DFT results

Formula; System; Functional; Remark; Result
amorphous InGaZnO4; "O atom (bonded to 3 In and 1 Ga; 3.23 Å from the defect) at an O vacancy holding one H (charge -1; as H on metal; the missing O was bonded to 1 In, 1 Ga and 1 Zn; nearest metals In at 1.9 Å, Ga at 2.1 Å, Zn at 2.1 Å, Ga at 2.8 Å and Ga at 3.2 Å)"; r2SCAN; "such values missed their lab check; a learned potential made the glass; it may ionize in a larger cell; metals trap two of the electrons, and in HSE06 such forms are almost never as stable as charge +1"; "C_Q(¹⁷O) 2.34 MHz; quadrupolar asymmetry 0.58"
a-InGaZnO (In:Ga:Zn = 3:1:2); O atom (bonded to 1 In, 1 Ga and 1 Zn at 1.83 to 2.12 Å), pristine structure from quench run 4; r²SCAN with semicore states; "such values missed their lab check; a learned potential made the glass"; C_Q(¹⁷O) 4.86 MHz